Calculations on CaBe2Ge2-type Pt₂LaGe₂ (r2SCAN-optimized geometry) with LAK yield a ballistic conductance per unit area across the (001) plane of 0.241 ×10¹⁵ S/m², a ballistic conductance per unit area across the (100) plane of 0.643 ×10¹⁵ S/m², a ballistic conductance per unit area across the (110) plane of 0.640 ×10¹⁵ S/m², a ballistic conductance per unit area across the (101) plane of 0.598 ×10¹⁵ S/m² and a ballistic conductance per unit area across the (111) plane of 0.614 ×10¹⁵ S/m².

With DFT-r2SCAN, we obtain for interstitial H in monoclinic HfO2 (P21/c) (net spin 1 μB at charge 0 and 0 μB at charge -1) (remark: one charge is never the lowest (negative U); the host also self-traps holes; such barriers missed their lab check, and real ones can be far lower) a Marcus barrier for valence-band hole capture by the -1 charge state of 0.01 eV.

With rev-vdW-DF2//r²SCAN+rVV10, we obtain for the reaction Al* + 3 F* + 2 H2(g) → Al vacancy + AlH2F(g) + 2 HF(g) at a top Al atom (originally bonded to 2 O and 2 F) on F-covered amorphous Al₂O₃ (7.2 F atoms/nm²) (surface unit cell of 1.11 nm²) (remark: r2SCAN+rVV10 missed its lab check on which materials etch; one patch of a glass that a learned potential made; the surface is metastable, as it has a lower form) a total reaction energy per atom removed of 6.05 eV.

With PBE0-D3(BJ) on r²SCAN+rVV10 geometries, we obtain for one NO molecule in a-SiN:H ([H] = 20 at.%, cell composition Si₄₄N₆₂H₂₆) (at the minimum-energy site of one simulation cell, centre 1.69 Å from the closest atom of the guest-free glass, closest contact N···N = 2.11 Å) (remark: not checked against measurements; the glass is a bond-switching model; the search can miss sites where the gas takes an electron or reacts) a solution energy E_sol (gas-phase reference, negative = bound) of 0.29 eV.

With optB88-vdW//r²SCAN+rVV10, we obtain for MoO2Cl2 adsorbed on a full inhibitor layer of ethanol (bound by EtOH + OH* → C2H5O* + H2O; 3.4 per nm²) on amorphous SiO2 with 4.1 OH per nm² (1.45 nm² cell) (remark: not checked against measurements; one patch of a glass that a learned potential made; the slab has a lower form) a molecular adsorption energy (negative if bound) of -0.72 eV.

Calculations on an O atom (bonded to 2 In and 1 Ga; to 1 In, 1 Ga and 1 Zn without the defect; 3.81 Å from the defect) at an O vacancy holding two H (charge +2; as one H on metal and a hydroxyl; the missing O was bonded to 2 In and 2 Zn; nearest metals Zn at 1.9 Å, Zn at 2.0 Å, In at 2.3 Å, In at 2.7 Å and Ga at 3.5 Å) in low-density a-InGaZnO₄ (ρ = 5.24 g/cm³) with DFT-r2SCAN (remark: such values missed their lab check; a learned potential made the glass) yield a NQCC C_Q for ¹⁷O of -2.73 MHz and a quadrupolar asymmetry of 0.50.

Calculations on Si_N in AlN (charge +2, spin 3/2, about C3v symmetry, nucleus: Al with 4 N at 1.85 to 1.94 Å and 1 Al at 2.61 Å, 4.6 Å from the atom with the most spin, mean of 3 alike) with DD-PBE0 on HSE06 geometries yield a N↑ − N↓ in the atom's Voronoi cell of 0.009 electrons.

With DFT-r2SCAN, we obtain for near-interface oxygen vacancy in a-Al₂O₃/a-InGaZn₄O₇ (5.1 Å deep in the a-Al₂O₃ layer measured from interface 2, bonded to 3 Al) (remark: one site in one model; a lower structure may be missing; the same calculation in HSE06 missed its lab check) an effective electron correlation energy, U_eff, of the defect in charge state +1 of -0.83 eV.